DFT results

m-hafnium oxide, Ca on the Hf site by r²SCAN with HSE06 band edges + a polaron self-interaction correction (remark: a charge may not be stable; such peaks were too low in GaN) -> PL band maximum ħω_max for radiative capture of a CBM electron in charge state -1 3.12 eV
the reaction CH3CHCH* → CH3CCH* + H* on Mo(110) by RPBE//rev-vdW-DF2 (remark: not checked against measurements) -> Δ_rE for separately adsorbed species -1.14 eV
hexagonal SrNi3Ge2 in P63/mmc by RPBE + Boltzmann transport (remark: the same calculation in r2SCAN missed its lab check) -> a-axis phonon-limited resistivity at 673 K 24.5 μΩ cm, ρ_ph along the c axis at 673 K 450 μΩ cm, orientationally averaged phonon-limited resistivity at 673 K 35.8 μΩ cm
α-cristobalite SiO2(101) surface with 4.9 single silanol groups per nm², O atom (in a molecule with no bond to the surface; bonded to C and Hf; accepting an H bond from O) of intact adsorbed Hf(MeCp)2Me(OMe), coverage 0.61 per nm² by PBEsol ΔSCF on r²SCAN+rVV10 geometries (remark: its lab check passed, but had no case like this) -> O 1s BE (vs. E_vac of the adsorbate-free surface, one-point calibration to experiment) 536.97 eV, O 1s relative binding energy (substrate line set to zero) -0.97 eV
otherwise bare Si(001)-(2×1), reaction Cl* + H* → HCl(g) (recombinative desorption) at neighbouring atoms of two dimers in one row (Si-Cl and Si-H), 2.36 nm² cell by r²SCAN+rVV10 (remark: not checked against measurements) -> reaction energy to the separated products 2.80 eV
C diffusing outward at the Si-terminated (112) surface of WSi2 (tetragonal), 1.2 C atoms/nm², from its most stable site up to 2.15 Å deep to that on the surface by rev-vdW-DF2 (remark: not checked against measurements; a lower route may have been missed) -> ZPE-uncorrected overall barrier 0.42 eV, ZPE correction to the activation energy -0.04 eV, frequency factor at 300 °C 1e+13 s⁻¹
monoclinic zirconia, defect pair of an O monovacancy and N on the O site, charge +1, on the O site with 3 Zr at 2.05 to 2.16 Å and the O site with 4 Zr at 2.15 to 2.27 Å, atom: Zr with 5 O at 2.06 to 2.27 Å and 1 N at 2.08 Å, 2.1 Å from the defect by PBEsol ΔSCF on r²SCAN geometries (remark: such values missed their lab check, which had only other elements) -> ΔBE(Zr 3d) vs. defect-free bulk -0.26 eV
gas-phase dissociation ZnEt(nPr) → ZnEt + nPr by ωB97M-V//ωB97X-D3(BJ) (remark: not checked against measurements) -> dissociation energy at 0 K 2.86 eV
amorphous InGaZnO4, O atom (neighbours Ga at 1.98 Å (which has 5 O), In at 2.08 Å (4 O), In at 2.16 Å (6 O), In at 2.32 Å (7 O); 4.0 Å from the defect) at an O vacancy (charge +2; the missing O was bonded to 1 In, 2 Ga and 1 Zn; nearest metals Ga at 2.2 Å, Ga at 2.2 Å, In at 2.3 Å, Zn at 2.7 Å and In at 3.3 Å), 1 eV broadening, energy scale calibrated to ZnO's measured peak by LAK with a full core hole on r²SCAN geometries (remark: not checked against measurements; a learned potential made the glass) -> cross section at the 1st of 2 maxima in the O K-edge NEXAFS spectrum 1.04 Mb, O K-edge XAS peak cross-section (peak 2 of 2) 0.66 Mb
wurtzite GaN with Ti on 12.5% of the cation sites and compensating vacancies on 4.17% of the cation sites, stress-free, one quasi-random Ga40Ti6N48 cell by r2SCAN (remark: not checked against measurements) -> κ_⊥ (static, perpendicular to c, fixed strain) 10.37, clamped static relative permittivity along the c axis 11.54
bare Ru(0001), C atom (in CH3; bonded to 3 H, and to 3 Ru of the surface) of reacted Hf(MeCp)2Me(OMe) (split into C13H17HfO (on Ru) and CH3 (on Ru)), coverage 0.63 per nm² by r²SCAN ΔSCF on r²SCAN+rVV10 geometries (remark: its lab check passed, but had no case like this; other products may be lower) -> C 1s core-level binding energy (CLBE, Fermi-level reference, aligned to one measured peak) 284.26 eV
cubic scandium oxide, Cu on the Sc site, on the 8a site with 6 O neighbours at a mean 2.12 Å by DD-RSH-CAM -> nearest-neighbor Cu-O distance (charge state -2) 2.08 Å, off-center distance of the Cu dopant, charge state -2 0.61 Å
ZB gallium arsenide, N on the As site by r²SCAN with HSE06 band edges -> only stable charge state 0.00 e
gas-phase dissociative electron attachment e⁻ + FeCpMe(CO) → FeMe(CO) + Cp⁻ by PBE0-D3(BJ)//ωB97X-D3(BJ) (remark: not checked against measurements) -> thermochemical threshold E_th(0 K) 1.11 eV
O-site N in amorphous In-Ga mixed oxide ([In]:[Ga] = 1:1), at an O site originally bonded to Ga at 1.84 Å, Ga at 1.85 Å, In at 2.18 Å by DD-PBE0 (remark: a learned potential made the glass; not checked against measurements, and a related check on crystals missed; one site in one model) -> (+/−) charge transition level below the CBM 1.71 eV, (+/−) charge transition level above the VBM 1.78 eV
one H2S molecule on free-standing graphene with a six-atom hole (one ring) whose 6 rim atoms are replaced by O by transition-state theory on HSE06-D3(BJ) on r²SCAN+rVV10 geometries (remark: not checked against measurements; rough, by a factor of ten or more; no tunnelling) -> decadic logarithm of the sheet penetration rate (s⁻¹ per opening, from free gas at 1 bar, 25 °C) -12.4, decadic logarithm of the sheet penetration rate (s⁻¹ per opening, from free gas at 1 bar, 400 °C) -2.5